Simulation summary

α-cristobalite SiO₂(101) surface with 4.9 single silanol groups per nm², band of the C-H stretch of CH bonded to two C and Ru (5 modes per cell) at the reacting site before the step O-Ru(C5H5)* + HCOOH → O-Ru(O2CH)* + CpH (earlier: RuCp2 binds at O-H and loses Cp as CpH), 1.6 nm² cell / r2SCAN+rVV10 (remark: not checked against measurements) / infrared intensity (per cell, field normal to the surface) 2.8 km/mol